Computed values

We ran r2SCAN+rVV10 on MoCl5 adsorbed on a full inhibitor layer of acetic acid (bound by AcOH → C2H3O* + O* + ½ H2; 3.9 per nm²), less one molecule per cell, on Mo(110) (clean surface) (1.54 nm² cell) and found that its minimum Cl(molecule)–Mo(surface) distance is 2.54 Å, its minimum Mo(molecule)–O(inhibitor) distance is 2.09 Å, its h(Mo) of the precursor above the uppermost heavy atom of the unperturbed layer is 0.0 Å and its Q_Bader(adsorbate) is -1.25 e.